DFT results

Zr2Rh2Au intermetallic (P4/mbm, #127), (100) face, 3.7 Å thick / DFT-PBEsol / electronic DOS in a window of about ±0.2 eV centered on the Fermi energy: 1.277 states/eV per atom
BaPt2Al2 intermetallic (I4/mmm, #139) / WC / electronic DOS in a window of about ±0.2 eV centered on the Fermi energy: 0.430 states/eV per atom